W(110) with a (2×1) overlayer of 0.5 ML O in threefold hollow sites, reaction Ru(EtCp)2 → C14H17Ru* + H* (by C-H scission, on the surface's metal atoms; Ru(EtCp)2 = bis(ethylcyclopentadienyl)ruthenium) at a full inhibitor layer of butanethiol (bound by BuSH → C4H9S* + ½ H2; 5.3 per nm²), 10 Pa gas pressure, 1.70 nm² cell
functional: transition-state theory on optB88-vdW//r2SCAN+rVV10
remark: not checked against measurements; from a constrained structure, not a true saddle; the final products' energy is unknown; with estimated vibrations
log10 of the net rate per site in s⁻¹, ignoring competing reactions (150 °C): -68.5
log10 of the net rate per site in s⁻¹, ignoring competing reactions (250 °C): -55.6
log10 of the net rate per site in s⁻¹, ignoring competing reactions (350 °C): -46.8

amorphous MoO3 with 4.1 OH per nm² (a model of molybdenum's native oxide), carrying the product of Ru(cymene)(chd) → Ru(cymene)* + chd, reaction Ru(cymene)* + H2 → RuH(cymene)* + H* (with that H on an atom that held the fragment), 10 Pa gas pressure, 1.46 nm² cell
functional: transition-state theory on rev-vdW-DF2//r2SCAN+rVV10
remark: not checked against measurements; a lower path may exist; from a constrained structure, not a true saddle; includes a rearrangement of the surface; one patch of a glass that a learned potential made; the precursor's own reaction is doubtful; the product can fall back, so it assumes a further step that takes 1 s; with estimated vibrations
log10 of the net rate per site in s⁻¹, ignoring competing reactions (150 °C): -10.2
log10 of the net rate per site in s⁻¹, ignoring competing reactions (250 °C): -10.2
log10 of the net rate per site in s⁻¹, ignoring competing reactions (350 °C): -10.2
log10 of the net rate per site in s⁻¹, ignoring competing reactions (450 °C): -10.2

methylated amorphous SiO$_{2}$ as a model for SiOCH, with 2.8 Si–CH$_{3}$ nm⁻² and 1.4 OH nm⁻², reaction O-H* + CoCp(CO)2 → O-Co(CO)2* + CpH (CoCp(CO)2 = dicarbonyl(cyclopentadienyl)cobalt) at a full inhibitor layer of acetic acid (bound by AcOH + OH* → C2H3O2* + H2O; 0.7 per nm²), 10 Pa gas pressure, 1.45 nm² cell
functional: transition-state theory on r2SCAN+rVV10
remark: not checked against measurements; one patch of a glass that a learned potential made; the slab may have a lower form; with estimated vibrations
log10 of the net rate per site in s⁻¹, ignoring competing reactions (150 °C): -22.8
log10 of the net rate per site in s⁻¹, ignoring competing reactions (250 °C): -18.6
log10 of the net rate per site in s⁻¹, ignoring competing reactions (350 °C): -15.8

bare Ru(0001), reaction RuO4 → RuO3* + O* at a full inhibitor layer of butyltrihydroxysilane (bound by Si(nBu)(OH)3 → SiC4H11O3* + ½ H2; 5.1 per nm²), 1.57 nm² cell, gas at 10 Pa
functional: transition-state theory on optB88-vdW//r2SCAN+rVV10
remark: not checked against measurements; from a constrained structure, not a true saddle; other bonds change too; the adsorbed precursor is ionized, so this holds only at about one per cell; with estimated vibrations
log10 of the net rate per site in s⁻¹, ignoring competing reactions (150 °C): 4.3
log10 of the net rate per site in s⁻¹, ignoring competing reactions (250 °C): 4.3
log10 of the net rate per site in s⁻¹, ignoring competing reactions (350 °C): 4.2

bare TiN(100) surface, reaction [C2H3O2]* + RuCpEt(CO)2 → [C2H3O2]Ru(C5H5)Et(CO)* + CO (RuCpEt(CO)2 = dicarbonyl(cyclopentadienyl)(ethyl)ruthenium) at a full inhibitor layer of acetic acid (bound by AcOH → C2H3O2* + ½ H2; 5.6 per nm²), less one molecule per cell,, 10 Pa gas pressure, 1.78 nm² cell
functional: transition-state theory on rev-vdW-DF2//r2SCAN+rVV10
remark: not checked against measurements; from a constrained structure, not a true saddle; the final products' energy is unknown; with estimated vibrations
log10 of the net rate per site in s⁻¹, ignoring competing reactions (150 °C): -33.4
log10 of the net rate per site in s⁻¹, ignoring competing reactions (250 °C): -27.4
log10 of the net rate per site in s⁻¹, ignoring competing reactions (350 °C): -23.3

amorphous HfO$_{2}$ with 6.7×10¹⁴ OH/cm², reaction FC6H4NH2* → FC6H4NH2 at a full inhibitor layer of FC6H4NH2 (bound by FC6H4NH2 + OH* → C6H5NF* + H2O; 3.3 per nm²), 1.19 nm² supercell
functional: transition-state theory on ωB97M-V//r2SCAN+rVV10
remark: r2SCAN+rVV10 missed its lab check on layers' densities and losses; one patch of a glass that a learned potential made; the saddle may be that of another motion
log10 of the net rate per site in s⁻¹, ignoring competing reactions (150 °C): 2.6
log10 of the net rate per site in s⁻¹, ignoring competing reactions (250 °C): 5.5
log10 of the net rate per site in s⁻¹, ignoring competing reactions (350 °C): 7.5
log10 of the net rate per site in s⁻¹, ignoring competing reactions (450 °C): 8.8

Si(100)-(2×1), with one H on each dimer atom, carrying the product of Si-H* + MoCp2H2 → Si-MoH2(C5H5)* + CpH, reaction MoH2(C5H5)* + H2 → MoH3* + CpH, 10 Pa gas pressure, 1.18 nm² cell
functional: transition-state theory on r2SCAN+rVV10
remark: not checked against measurements; a barrierless path may exist; a higher saddle may lie on the way; the precursor's own reaction is doubtful; the product can fall back, so it assumes a further step that takes 1 s; the saddle covers only part of the step
log10 of the net rate per site in s⁻¹, ignoring competing reactions (150 °C): -15.3
log10 of the net rate per site in s⁻¹, ignoring competing reactions (250 °C): -14.0
log10 of the net rate per site in s⁻¹, ignoring competing reactions (350 °C): -13.5
log10 of the net rate per site in s⁻¹, ignoring competing reactions (450 °C): -13.1

amorphous Si3N4 with 4.3 NH2 and 4.3 NH per nm², reaction Ru(cymene)(chd) → Ru(cymene)* + chd (Ru(cymene)(chd) = (1,3-cyclohexadiene)(p-cymene)ruthenium), 1.16 nm² cell, gas at 10 Pa
functional: transition-state theory on rev-vdW-DF2//r2SCAN+rVV10
remark: this method missed its lab check on sticking probabilities; a lower path may exist; its edge-sharing tetrahedra may be unusually reactive; one patch of a glass that a learned potential made; the slab has a lower form
log10 of the net rate per site in s⁻¹, ignoring competing reactions (150 °C): -26.7
log10 of the net rate per site in s⁻¹, ignoring competing reactions (250 °C): -22.0